First-principles data

CoH4K2O10S2 [No. 2] was studied in PBEsol, where its largest spin moment on one atom equals 2.609 μB.
Within PBEsol, CoFe5Ga2 [No. 55] is found to have a longest distance from Fe to its first shell of neighbours of 2.571 Å.
Nb8Te3 [No. 166] was studied in optPBE-vdW, where its density of states within about 0.4 eV of the Fermi level equals 1.050 states/eV per atom.
Ni4Ta3 [No. 139] was studied in r2SCAN, where its energy of formation equals -0.27 eV per atom.